Relaxed structures from a DFT study of interstitial B at the Si core of the basal 30° Shockley partial in SiC (P63mc)

They can include metastable forms and reference structures, such as a clean host or a free molecule. Learned potentials proposed many of the starting structures, and made any amorphous part.

The defect in the dipole's cell (BC448Si448, charge +1), relaxed in r2SCAN:
897
Lattice="19.1785 -20.1684 -0.681 18.2296 20.1684 0.7312 0 0 12.3107" pbc="T T T"
Si 25.986 -2.151 0.033
Si 11.867 0.266 0.045
C 19.026 -2.835 0.149
C 24.276 -2.819 0.098
Si 20.782 -2.201 0.115
C 15.389 -0.329 0.084
C 17.281 -17.953 0.197
Si 20.843 -17.331 0.199
C 20.879 -5.357 0.229
Si 19.086 -4.73 0.22
Si 24.417 -4.716 0.242
Si 15.48 -2.218 0.189
C 15.559 -15.429 0.288
C 20.891 -15.442 0.251
Si 19.118 -14.807 0.262
C 19.141 -12.913 0.291
C 24.501 -12.928 0.312
Si 15.586 -12.285 0.325
Si 20.924 -12.292 0.29
C 15.59 -10.402 0.324
C 20.927 -10.4 0.299
Si 17.365 -9.772 0.299
Si 22.707 -9.77 0.318
C 17.356 -7.879 0.279
C 22.695 -7.867 0.307
Si 15.576 -7.261 0.295
Si 20.905 -7.249 0.275
C 15.554 -5.376 0.267
C 26.234 -5.356 0.307
Si 13.774 -4.755 0.309
C 13.734 -2.862 0.273
Si 10.248 -2.318 0.336
C 13.808 -12.899 0.364
C 10.256 -10.393 0.427
C 26.284 -10.405 0.38
Si 12.035 -9.774 0.375
C 12.031 -7.893 0.355
Si 10.251 -7.286 0.417
Si 26.26 -7.256 0.366
C 10.247 -5.415 0.42
Si 28.068 -9.772 0.451
C 28.058 -7.852 0.478
Si 8.479 -4.786 0.496
C 8.487 -2.907 0.536
C 31.678 -5.343 0.61
Si 29.906 -4.686 0.556
C 30.026 -2.783 0.615
Si 8.669 0.248 0.592
C 3.228 -2.846 0.67
Si 5.005 -2.222 0.653
Si 31.838 -2.176 0.682
C 5.08 -0.328 0.751
C 31.918 -0.283 0.845
Si 3.334 0.313 0.781
Si 35.443 0.327 0.844
Si 30.196 0.399 0.901
C 3.431 2.203 0.876
Si 7.054 2.787 0.939
C 8.85 2.116 0.99
C 30.224 2.274 1.02
Si 33.754 2.854 0.966
C 7.092 4.686 0.996
Si 5.305 5.337 0.965
Si 7.111 7.857 1.038
Si 28.487 2.968 1.144
Si 10.698 5.298 1.122
Si 32.025 5.383 1.07
C 10.69 7.215 1.124
C 28.493 4.821 1.165
Si 26.712 5.416 1.24
C 26.709 7.292 1.231
Si 12.472 7.856 1.207
Si 28.488 7.904 1.173
C 12.463 9.76 1.218
Si 24.927 10.396 1.228
C 24.93 12.277 1.223
C 24.998 2.242 1.316
C 12.497 4.687 1.258
C 23.183 4.747 1.32
Si 16.076 5.351 1.327
Si 21.404 5.371 1.341
C 16.052 7.248 1.284
C 21.385 7.262 1.309
Si 17.829 7.876 1.304
Si 23.155 7.893 1.284
C 17.819 9.765 1.294
C 23.151 9.772 1.266
Si 14.25 10.392 1.264
Si 19.599 10.398 1.293
C 14.254 12.295 1.287
C 19.607 12.291 1.302
Si 12.475 12.927 1.253
Si 17.833 12.914 1.312
Si 23.161 12.906 1.271
C 17.861 14.804 1.344
C 23.178 14.789 1.302
Si 16.095 15.439 1.346
Si 21.416 15.43 1.34
Si 25.055 0.347 1.43
C 14.338 2.192 1.42
C 19.702 2.215 1.424
Si 12.523 2.788 1.353
Si 17.913 2.838 1.424
Si 23.219 2.862 1.369
C 17.864 4.727 1.357
C 16.154 17.336 1.408
Si 17.943 17.966 1.423
C 23.326 -0.303 1.518
Si 19.795 0.321 1.528
C 18.019 19.861 1.501
C 26.59 -2.93 1.645
C 18.05 -0.321 1.57
Si 14.446 0.3 1.597
C 19.939 -17.958 1.724
Si 18.178 -17.325 1.744
C 16.38 -2.846 1.728
C 21.685 -2.827 1.683
Si 18.131 -2.209 1.679
Si 23.436 -2.187 1.66
C 12.659 -0.35 1.692
C 18.22 -15.437 1.796
Si 16.452 -14.801 1.827
Si 21.795 -14.816 1.798
C 21.818 -12.917 1.827
Si 18.252 -12.289 1.834
Si 23.604 -12.299 1.849
C 18.257 -10.401 1.837
Si 20.034 -9.77 1.834
C 14.69 -7.881 1.844
C 20.023 -7.873 1.817
Si 18.239 -7.254 1.811
C 18.214 -5.366 1.774
C 23.558 -5.339 1.804
Si 16.429 -4.739 1.788
Si 21.753 -4.722 1.764
Si 12.822 -2.233 1.805
C 16.472 -12.91 1.855
Si 12.925 -12.273 1.914
C 12.926 -10.397 1.906
C 23.603 -10.401 1.865
Si 14.7 -9.77 1.865
Si 25.385 -9.772 1.91
C 25.374 -7.86 1.912
Si 12.909 -7.266 1.881
Si 23.581 -7.241 1.851
C 12.889 -5.38 1.865
Si 11.11 -4.759 1.942
Si 27.081 -4.813 1.88
C 11.063 -2.832 1.95
Si 9.364 -9.776 1.975
C 9.361 -7.901 1.961
Si 7.59 -7.278 2.022
Si 28.956 -7.221 2.038
C 7.598 -5.403 2.045
B 27.84 -2.572 2.024
C 28.944 -5.273 2.059
Si 5.841 -4.751 2.107
Si 7.667 -2.26 2.118
Si 32.601 -4.718 2.172
C 5.88 -2.857 2.166
C 32.672 -2.813 2.25
Si 2.36 -2.209 2.22
C 7.83 -0.367 2.195
Si 34.472 -2.195 2.279
Si 29.553 -2.008 2.298
C 2.43 -0.314 2.297
Si 0.681 0.321 2.322
Si 6.031 0.287 2.279
C 34.549 -0.3 2.376
Si 32.799 0.344 2.418
Si 27.667 0.517 2.362
C 6.129 2.175 2.446
Si 4.349 2.82 2.432
C 29.393 -0.182 2.489
C 32.861 2.229 2.503
C 4.397 4.713 2.488
Si 9.782 2.728 2.619
Si 31.112 2.881 2.571
C 9.792 4.648 2.625
C 31.134 4.761 2.617
Si 8.002 5.309 2.559
C 8.008 7.223 2.583
C 27.631 2.344 2.709
Si 29.374 5.419 2.695
C 29.377 7.294 2.703
Si 9.792 7.849 2.653
C 9.785 9.759 2.68
Si 11.566 10.397 2.747
Si 25.859 2.908 2.823
C 25.832 4.78 2.797
Si 13.394 5.332 2.799
Si 24.057 5.391 2.843
C 13.375 7.235 2.76
C 18.721 7.255 2.85
C 24.045 7.276 2.82
Si 15.155 7.867 2.811
Si 20.495 7.883 2.846
Si 25.818 7.9 2.777
C 15.145 9.761 2.808
C 20.487 9.768 2.83
C 25.816 9.773 2.758
Si 16.928 10.394 2.831
Si 22.264 10.4 2.81
C 11.563 12.315 2.777
C 16.936 12.292 2.846
C 22.27 12.288 2.812
Si 15.159 12.916 2.835
Si 20.5 12.913 2.841
C 11.606 2.138 2.895
C 22.353 2.227 2.927
Si 15.236 2.826 2.948
Si 20.571 2.848 2.949
C 15.19 4.716 2.866
C 20.527 4.734 2.891
Si 18.744 5.361 2.888
C 15.19 14.81 2.87
C 20.523 14.8 2.873
Si 18.759 15.435 2.893
C 26.051 -0.269 2.982
Si 22.431 0.335 3.042
C 17.034 2.207 2.972
C 18.809 17.33 2.953
C 15.397 -0.333 3.128
C 20.687 -0.312 3.087
Si 17.141 0.312 3.084
C 19.028 -2.835 3.234
Si 20.784 -2.199 3.207
C 17.282 -17.952 3.276
Si 20.844 -17.332 3.275
C 20.892 -15.442 3.328
Si 19.118 -14.808 3.339
C 15.555 -5.376 3.342
C 20.879 -5.356 3.313
Si 19.086 -4.73 3.302
C 13.735 -2.867 3.33
C 24.35 -2.8 3.27
Si 15.48 -2.221 3.254
Si 26.089 -2.114 3.327
Si 11.789 0.256 3.293
C 15.559 -15.429 3.367
C 13.808 -12.899 3.443
C 19.141 -12.913 3.368
C 24.499 -12.924 3.39
Si 15.587 -12.285 3.402
Si 20.924 -12.292 3.367
C 15.59 -10.402 3.398
C 20.927 -10.4 3.376
Si 17.366 -9.772 3.376
Si 22.707 -9.769 3.397
C 12.031 -7.894 3.432
C 17.356 -7.88 3.355
C 22.695 -7.866 3.388
Si 15.576 -7.261 3.372
Si 20.906 -7.248 3.355
C 26.241 -5.337 3.445
Si 13.775 -4.758 3.381
Si 24.433 -4.707 3.352
C 10.256 -10.392 3.505
C 26.285 -10.404 3.46
Si 12.035 -9.774 3.451
Si 28.068 -9.771 3.529
Si 10.251 -7.288 3.485
Si 26.263 -7.245 3.474
C 10.246 -5.417 3.49
C 28.058 -7.851 3.557
Si 8.476 -4.792 3.584
Si 29.921 -4.688 3.648
C 8.474 -2.918 3.646
Si 10.226 -2.317 3.596
C 31.687 -5.348 3.683
C 3.228 -2.845 3.742
Si 5.006 -2.222 3.722
C 30.121 -2.798 3.829
C 5.089 -0.327 3.794
Si 3.338 0.312 3.838
Si 8.595 0.263 3.841
Si 31.883 -2.175 3.857
Si 35.447 0.327 3.928
C 31.917 -0.279 3.966
C 3.434 2.202 3.951
Si 7.039 2.803 4.024
Si 33.755 2.855 4.048
Si 5.302 5.342 4.043
Si 30.175 0.41 4.054
C 8.814 2.14 4.086
C 30.233 2.275 4.129
C 7.084 4.696 4.075
Si 7.11 7.857 4.117
C 10.217 -0.507 4.159
Si 28.485 2.927 4.234
C 28.49 4.799 4.245
Si 10.7 5.298 4.196
Si 32.026 5.383 4.151
C 10.69 7.215 4.2
C 12.502 4.691 4.329
Si 26.715 5.412 4.318
C 26.71 7.29 4.309
Si 12.473 7.855 4.283
Si 28.487 7.906 4.251
C 12.464 9.76 4.294
C 23.151 9.773 4.343
Si 14.251 10.391 4.341
Si 24.928 10.397 4.304
C 24.931 12.279 4.3
Si 12.479 12.924 4.332
Si 23.161 12.907 4.346
C 25.001 2.255 4.387
Si 12.536 2.798 4.424
Si 23.222 2.864 4.443
C 17.863 4.726 4.435
C 23.183 4.749 4.397
Si 16.074 5.35 4.405
Si 21.404 5.372 4.418
C 16.051 7.247 4.362
C 21.385 7.262 4.386
Si 17.828 7.876 4.382
Si 23.155 7.894 4.361
C 17.819 9.765 4.371
Si 19.599 10.397 4.371
C 14.257 12.293 4.363
C 19.608 12.29 4.38
Si 17.834 12.914 4.39
C 17.863 14.804 4.424
C 23.178 14.79 4.375
Si 16.097 15.439 4.426
Si 21.417 15.43 4.416
Si 25.104 0.37 4.499
C 14.355 2.193 4.492
C 19.699 2.216 4.503
Si 17.91 2.837 4.502
C 16.157 17.336 4.494
Si 17.945 17.965 4.504
C 23.352 -0.289 4.582
Si 19.784 0.322 4.609
C 18.021 19.86 4.583
C 12.844 -0.366 4.748
C 18.031 -0.319 4.651
Si 14.531 0.299 4.659
C 19.943 -17.959 4.803
Si 18.18 -17.326 4.824
Si 21.758 -4.721 4.847
C 16.369 -2.842 4.807
C 21.695 -2.823 4.769
Si 18.124 -2.208 4.759
Si 23.448 -2.172 4.771
C 18.221 -15.437 4.874
Si 16.453 -14.801 4.906
Si 21.792 -14.812 4.877
C 16.471 -12.909 4.933
C 21.817 -12.915 4.905
Si 18.252 -12.289 4.912
Si 23.604 -12.298 4.927
C 18.256 -10.402 4.915
C 23.604 -10.401 4.944
Si 14.704 -9.776 4.943
Si 20.033 -9.77 4.912
C 14.701 -7.894 4.921
C 20.021 -7.874 4.896
Si 18.236 -7.254 4.889
Si 23.581 -7.241 4.933
C 12.922 -5.419 4.941
C 18.21 -5.365 4.852
C 23.558 -5.344 4.889
Si 16.424 -4.737 4.867
C 27.203 -2.74 4.851
Si 12.866 -2.26 4.878
Si 12.925 -12.272 4.992
C 12.927 -10.396 4.984
Si 25.386 -9.771 4.992
C 9.364 -7.893 5.04
C 25.373 -7.86 5
Si 12.926 -7.286 4.959
Si 11.15 -4.838 5.016
Si 27.185 -4.672 4.97
C 11.163 -3.009 5.019
Si 9.365 -9.772 5.053
Si 7.589 -7.28 5.101
Si 28.966 -7.223 5.114
C 7.591 -5.407 5.125
C 28.976 -5.309 5.132
Si 5.832 -4.758 5.185
C 5.847 -2.871 5.245
Si 7.604 -2.252 5.199
Si 29.063 -2.126 5.25
Si 32.607 -4.724 5.256
Si 2.368 -2.209 5.299
C 7.618 -0.358 5.296
C 32.715 -2.831 5.365
Si 34.489 -2.197 5.377
C 2.45 -0.313 5.375
Si 0.691 0.319 5.401
Si 5.934 0.303 5.37
C 34.56 -0.301 5.46
C 29.187 -0.246 5.524
Si 32.815 0.346 5.5
C 6.105 2.189 5.526
Si 4.339 2.832 5.512
C 32.867 2.231 5.587
C 4.391 4.721 5.566
Si 8.004 5.31 5.636
Si 9.8 2.741 5.687
Si 31.117 2.884 5.659
C 9.798 4.655 5.702
C 31.136 4.763 5.699
C 8.008 7.223 5.662
Si 9.793 7.849 5.73
C 27.598 2.371 5.782
Si 29.376 5.422 5.766
C 13.373 7.233 5.839
C 29.378 7.296 5.778
C 9.786 9.759 5.757
C 25.817 9.776 5.836
Si 11.57 10.395 5.825
C 10.244 -0.515 5.898
Si 25.841 2.927 5.898
C 15.188 4.715 5.947
C 25.824 4.793 5.876
Si 13.392 5.328 5.88
Si 24.052 5.398 5.921
C 18.722 7.255 5.927
C 24.043 7.281 5.898
Si 15.154 7.867 5.889
Si 20.495 7.883 5.923
Si 25.818 7.902 5.853
C 15.144 9.761 5.886
C 20.488 9.769 5.908
Si 16.928 10.393 5.908
Si 22.265 10.4 5.887
C 11.569 12.306 5.853
C 16.937 12.289 5.923
C 22.272 12.289 5.89
Si 15.161 12.913 5.913
Si 20.501 12.913 5.919
C 15.194 14.804 5.949
C 25.955 -0.29 6.036
C 11.637 2.156 5.954
C 22.356 2.23 6.003
Si 15.231 2.825 6.028
Si 20.573 2.849 6.025
C 20.527 4.736 5.968
Si 18.744 5.362 5.965
C 20.525 14.801 5.952
Si 18.761 15.436 5.972
C 18.813 17.331 6.033
Si 22.443 0.339 6.108
Si 27.599 0.555 6.143
C 17.03 2.208 6.054
C 15.387 -0.328 6.239
C 20.695 -0.31 6.159
Si 11.867 0.266 6.2
Si 17.134 0.314 6.181
C 19.029 -2.834 6.309
C 24.422 -2.803 6.321
Si 15.477 -2.218 6.344
Si 20.788 -2.198 6.283
Si 26.204 -2.141 6.333
C 17.284 -17.952 6.356
Si 20.844 -17.331 6.355
C 15.56 -15.429 6.447
C 20.892 -15.441 6.406
Si 19.119 -14.807 6.417
C 19.141 -12.913 6.446
Si 20.925 -12.292 6.445
C 17.354 -7.88 6.434
Si 20.905 -7.249 6.433
C 15.552 -5.376 6.422
C 20.878 -5.358 6.39
Si 19.087 -4.73 6.379
Si 24.459 -4.702 6.421
C 13.732 -2.862 6.428
C 13.807 -12.899 6.522
C 24.502 -12.928 6.468
Si 15.586 -12.285 6.481
C 15.59 -10.402 6.479
C 20.927 -10.4 6.454
C 26.287 -10.405 6.538
Si 12.035 -9.774 6.53
Si 17.365 -9.772 6.454
Si 22.707 -9.769 6.475
C 12.03 -7.893 6.51
C 22.694 -7.867 6.466
Si 15.575 -7.261 6.45
Si 26.277 -7.217 6.543
C 26.273 -5.3 6.501
Si 13.773 -4.755 6.464
Si 10.248 -2.318 6.491
C 10.256 -10.393 6.583
Si 28.069 -9.768 6.606
C 28.063 -7.85 6.632
Si 10.251 -7.286 6.572
C 10.247 -5.415 6.576
Si 8.479 -4.786 6.651
Si 29.901 -4.693 6.711
C 8.486 -2.907 6.691
Si 8.669 0.248 6.747
C 31.678 -5.345 6.761
C 3.229 -2.846 6.826
C 29.954 -2.794 6.787
Si 5.006 -2.222 6.808
Si 31.781 -2.184 6.872
C 5.081 -0.328 6.906
Si 3.335 0.313 6.937
C 31.898 -0.29 7.008
Si 35.446 0.327 7.008
C 3.432 2.203 7.032
Si 30.16 0.354 7.084
C 8.85 2.116 7.145
Si 7.054 2.787 7.094
Si 33.756 2.854 7.128
Si 5.305 5.337 7.12
C 30.212 2.248 7.19
C 7.092 4.685 7.151
Si 32.025 5.383 7.231
Si 7.112 7.857 7.195
Si 28.486 2.973 7.303
C 28.494 4.825 7.321
Si 10.698 5.298 7.277
C 10.69 7.215 7.279
Si 28.488 7.903 7.329
C 12.497 4.687 7.413
Si 26.712 5.419 7.396
C 16.052 7.248 7.439
C 26.709 7.294 7.387
Si 12.472 7.855 7.362
Si 23.154 7.895 7.439
C 12.464 9.758 7.373
C 17.819 9.765 7.449
C 23.151 9.773 7.421
Si 14.25 10.391 7.419
Si 19.599 10.397 7.449
Si 24.927 10.397 7.383
C 14.255 12.294 7.441
C 24.93 12.277 7.379
Si 12.475 12.925 7.409
Si 23.161 12.906 7.426
C 24.998 2.248 7.466
Si 12.522 2.788 7.508
Si 23.22 2.866 7.522
C 17.863 4.728 7.512
C 23.183 4.751 7.475
Si 16.075 5.352 7.482
Si 21.403 5.372 7.496
C 21.384 7.263 7.464
Si 17.828 7.876 7.46
C 19.608 12.29 7.457
Si 17.834 12.913 7.468
C 17.863 14.803 7.502
C 23.178 14.789 7.458
Si 16.097 15.438 7.506
Si 21.417 15.429 7.496
Si 25.066 0.35 7.582
C 14.338 2.192 7.576
C 19.7 2.218 7.578
Si 17.912 2.84 7.579
C 16.166 17.333 7.582
Si 17.949 17.965 7.588
C 18.046 -0.32 7.723
C 23.334 -0.299 7.669
Si 19.791 0.324 7.681
C 18.022 19.861 7.661
C 21.712 -2.824 7.835
Si 18.125 -2.209 7.832
Si 23.482 -2.183 7.824
C 12.658 -0.35 7.848
Si 14.445 0.3 7.753
C 19.942 -17.957 7.881
Si 18.18 -17.324 7.901
C 18.21 -5.367 7.927
Si 16.427 -4.739 7.942
Si 21.763 -4.722 7.918
C 16.375 -2.846 7.881
C 18.222 -15.436 7.952
Si 16.454 -14.799 7.983
Si 21.796 -14.816 7.954
C 16.473 -12.91 8.011
C 21.819 -12.917 7.982
Si 18.252 -12.289 7.989
Si 23.606 -12.298 8.004
C 18.256 -10.402 7.992
C 23.607 -10.4 8.019
Si 14.699 -9.77 8.021
Si 20.032 -9.771 7.989
C 14.69 -7.881 7.999
C 20.019 -7.876 7.971
Si 12.909 -7.266 8.037
Si 18.236 -7.255 7.965
Si 23.585 -7.238 8.006
C 12.889 -5.38 8.02
C 23.567 -5.34 7.959
Si 27.186 -4.659 8.049
C 27.207 -2.724 7.953
Si 12.821 -2.233 7.96
Si 12.924 -12.272 8.07
C 12.925 -10.397 8.061
Si 9.364 -9.776 8.13
Si 25.389 -9.765 8.065
C 9.362 -7.901 8.117
C 25.38 -7.851 8.067
Si 11.109 -4.758 8.098
C 11.063 -2.832 8.105
Si 7.59 -7.278 8.177
Si 28.964 -7.222 8.192
C 7.599 -5.403 8.201
C 28.974 -5.313 8.213
Si 5.842 -4.752 8.262
Si 32.59 -4.719 8.327
C 5.88 -2.857 8.321
Si 7.668 -2.26 8.273
Si 29.057 -2.154 8.319
C 32.645 -2.821 8.407
Si 2.364 -2.209 8.378
Si 34.453 -2.197 8.438
C 7.831 -0.367 8.351
Si 6.032 0.287 8.434
C 2.433 -0.314 8.454
C 34.537 -0.302 8.532
Si 0.684 0.321 8.479
Si 27.634 0.549 8.504
C 29.278 -0.289 8.622
Si 32.781 0.337 8.572
C 6.13 2.175 8.601
Si 4.35 2.82 8.587
C 4.397 4.713 8.643
C 32.856 2.224 8.66
Si 31.103 2.868 8.729
Si 8.002 5.308 8.714
C 8.009 7.221 8.738
Si 9.782 2.728 8.775
C 9.792 4.647 8.78
C 31.131 4.753 8.774
Si 9.792 7.851 8.808
C 9.786 9.76 8.835
C 27.621 2.364 8.864
Si 29.373 5.417 8.854
C 13.375 7.235 8.916
C 29.377 7.293 8.861
Si 25.818 7.901 8.932
C 25.816 9.774 8.914
Si 11.569 10.395 8.903
C 11.568 12.306 8.932
Si 25.851 2.917 8.977
C 15.19 4.716 9.022
C 20.526 4.736 9.046
C 25.828 4.787 8.952
Si 13.394 5.332 8.954
Si 18.743 5.362 9.044
Si 24.054 5.395 8.998
C 18.721 7.255 9.005
C 24.044 7.279 8.976
Si 15.154 7.868 8.967
Si 20.494 7.883 9.001
C 15.144 9.762 8.964
C 20.487 9.769 8.986
Si 16.927 10.394 8.986
Si 22.264 10.4 8.965
C 16.934 12.292 9.001
C 22.271 12.288 8.968
Si 15.157 12.916 8.991
Si 20.5 12.913 8.997
C 15.184 14.81 9.026
C 20.524 14.799 9.029
Si 18.761 15.435 9.05
C 26.045 -0.251 9.136
C 11.607 2.138 9.051
C 17.034 2.208 9.127
C 22.351 2.23 9.078
Si 15.235 2.826 9.103
Si 20.57 2.85 9.103
C 18.816 17.329 9.112
C 20.683 -0.311 9.235
Si 17.14 0.313 9.238
Si 22.427 0.338 9.186
Si 20.775 -2.2 9.344
C 15.396 -0.333 9.283
C 17.282 -17.952 9.429
Si 20.845 -17.332 9.43
C 19.02 -2.836 9.379
C 24.424 -2.792 9.394
Si 15.478 -2.221 9.409
Si 26.215 -2.12 9.403
Si 11.789 0.256 9.449
C 15.56 -15.428 9.52
C 20.892 -15.442 9.483
Si 19.119 -14.807 9.495
C 19.141 -12.913 9.523
C 24.5 -12.925 9.545
Si 20.924 -12.292 9.523
C 20.927 -10.402 9.531
Si 17.365 -9.772 9.531
Si 22.706 -9.771 9.549
C 17.355 -7.88 9.511
C 22.691 -7.872 9.537
Si 15.576 -7.261 9.528
Si 20.904 -7.251 9.506
C 15.554 -5.376 9.497
C 20.875 -5.361 9.459
Si 13.774 -4.758 9.537
Si 19.084 -4.731 9.452
Si 24.459 -4.697 9.492
C 13.733 -2.867 9.485
C 13.809 -12.899 9.597
Si 15.587 -12.284 9.556
C 15.59 -10.402 9.554
C 26.287 -10.407 9.612
Si 12.035 -9.774 9.607
C 12.031 -7.893 9.587
Si 10.251 -7.288 9.64
Si 26.275 -7.219 9.614
C 10.246 -5.417 9.646
C 26.269 -5.303 9.575
C 10.256 -10.392 9.661
Si 28.068 -9.768 9.684
C 28.062 -7.849 9.712
Si 8.476 -4.792 9.74
C 31.674 -5.344 9.841
Si 29.895 -4.694 9.792
C 8.474 -2.918 9.802
Si 10.227 -2.317 9.752
C 3.231 -2.846 9.898
C 29.934 -2.797 9.879
Si 5.008 -2.222 9.878
Si 31.762 -2.18 9.948
C 5.09 -0.327 9.95
Si 3.34 0.312 9.993
Si 8.595 0.263 9.997
C 31.873 -0.288 10.102
Si 35.443 0.327 10.078
C 3.435 2.202 10.106
Si 30.115 0.358 10.169
C 8.815 2.14 10.241
Si 7.039 2.803 10.179
Si 33.754 2.855 10.198
C 7.084 4.696 10.231
Si 5.302 5.342 10.198
C 10.218 -0.507 10.315
C 30.212 2.243 10.271
Si 32.026 5.384 10.302
Si 7.111 7.856 10.271
Si 28.476 2.919 10.391
C 28.487 4.794 10.405
Si 10.7 5.298 10.351
C 10.69 7.215 10.355
Si 12.473 7.855 10.439
Si 28.487 7.905 10.407
C 24.993 2.259 10.541
C 12.502 4.691 10.484
Si 26.713 5.411 10.474
C 16.051 7.247 10.517
C 21.384 7.263 10.542
C 26.71 7.289 10.465
Si 17.828 7.876 10.538
Si 23.154 7.894 10.517
C 12.464 9.758 10.451
C 17.819 9.765 10.527
C 23.151 9.773 10.499
Si 14.249 10.392 10.497
Si 19.599 10.397 10.527
Si 24.927 10.397 10.46
C 14.253 12.295 10.52
C 19.607 12.291 10.535
C 24.931 12.279 10.455
Si 12.474 12.926 10.486
Si 17.833 12.914 10.545
Si 23.162 12.907 10.502
C 23.179 14.79 10.531
Si 25.088 0.374 10.634
C 14.355 2.193 10.648
Si 12.536 2.798 10.579
Si 23.218 2.866 10.597
C 17.863 4.726 10.59
C 23.181 4.751 10.552
Si 16.074 5.35 10.56
Si 21.403 5.373 10.573
C 17.861 14.804 10.579
Si 16.093 15.439 10.58
Si 21.418 15.43 10.571
C 16.156 17.334 10.641
C 23.338 -0.291 10.723
C 19.699 2.216 10.657
Si 17.91 2.837 10.657
Si 17.944 17.965 10.657
C 18.019 19.861 10.736
C 18.03 -0.32 10.804
Si 14.531 0.299 10.815
Si 19.783 0.321 10.76
C 21.67 -2.827 10.89
Si 18.123 -2.209 10.909
Si 23.415 -2.179 10.857
C 12.844 -0.365 10.904
C 19.943 -17.959 10.957
Si 18.179 -17.326 10.977
C 18.221 -15.437 11.029
Si 21.792 -14.812 11.032
C 20.02 -7.875 11.049
Si 18.236 -7.254 11.043
C 18.209 -5.365 11.005
C 23.551 -5.353 11.019
Si 16.424 -4.737 11.021
Si 21.752 -4.724 10.986
C 16.368 -2.842 10.961
C 27.168 -2.739 11.048
Si 12.867 -2.26 11.034
Si 16.453 -14.8 11.059
C 16.472 -12.909 11.088
C 21.816 -12.916 11.061
Si 12.925 -12.272 11.146
Si 18.252 -12.289 11.067
Si 23.604 -12.3 11.082
C 12.926 -10.396 11.139
C 18.256 -10.402 11.07
C 23.603 -10.403 11.097
Si 14.704 -9.776 11.098
Si 20.033 -9.771 11.067
Si 25.385 -9.775 11.137
C 14.701 -7.894 11.077
C 25.37 -7.868 11.132
Si 12.926 -7.286 11.114
Si 23.578 -7.246 11.075
C 12.923 -5.419 11.097
Si 27.174 -4.671 11.121
Si 9.365 -9.772 11.208
C 9.364 -7.893 11.195
Si 11.15 -4.838 11.172
C 11.164 -3.009 11.174
Si 7.589 -7.28 11.257
Si 28.963 -7.221 11.271
C 7.591 -5.407 11.281
C 28.97 -5.306 11.297
Si 5.832 -4.758 11.34
Si 32.595 -4.722 11.4
C 5.848 -2.871 11.401
Si 7.605 -2.252 11.355
Si 29.027 -2.133 11.41
C 32.677 -2.826 11.459
Si 2.368 -2.209 11.453
Si 34.469 -2.196 11.502
C 7.618 -0.358 11.452
C 2.449 -0.313 11.529
Si 5.934 0.303 11.526
C 34.549 -0.301 11.602
Si 0.69 0.32 11.554
Si 32.803 0.345 11.629
C 29.18 -0.257 11.692
C 6.105 2.189 11.682
C 32.862 2.231 11.732
Si 4.339 2.832 11.667
C 4.391 4.721 11.722
Si 9.801 2.741 11.842
Si 31.113 2.884 11.791
C 31.135 4.763 11.845
Si 8.004 5.31 11.791
C 8.008 7.223 11.816
C 27.591 2.346 11.945
C 9.798 4.655 11.857
Si 29.375 5.421 11.92
C 29.378 7.295 11.934
Si 9.793 7.849 11.885
C 9.786 9.759 11.912
C 25.824 4.788 12.032
Si 13.392 5.328 12.035
C 13.373 7.233 11.995
Si 15.154 7.867 12.045
Si 25.818 7.901 12.009
C 15.143 9.761 12.042
C 25.817 9.775 11.991
Si 11.569 10.396 11.98
Si 22.264 10.4 12.043
C 11.567 12.308 12.011
C 22.271 12.289 12.045
C 10.245 -0.515 12.053
C 11.637 2.156 12.11
Si 25.837 2.919 12.055
C 15.188 4.715 12.102
C 20.527 4.734 12.124
Si 18.744 5.361 12.121
Si 24.052 5.396 12.076
C 18.722 7.255 12.083
C 24.043 7.279 12.053
Si 20.495 7.883 12.079
C 20.488 9.769 12.064
Si 16.927 10.394 12.064
C 16.935 12.291 12.079
Si 15.158 12.915 12.068
Si 20.5 12.914 12.074
C 15.187 14.808 12.103
C 20.525 14.801 12.106
Si 18.76 15.436 12.126
C 25.919 -0.293 12.188
C 17.032 2.207 12.209
C 22.356 2.227 12.158
Si 15.232 2.825 12.184
Si 20.573 2.847 12.181
C 18.812 17.331 12.185
C 20.693 -0.313 12.312
Si 17.137 0.313 12.337
Si 22.439 0.335 12.257
Si 27.589 0.521 12.307
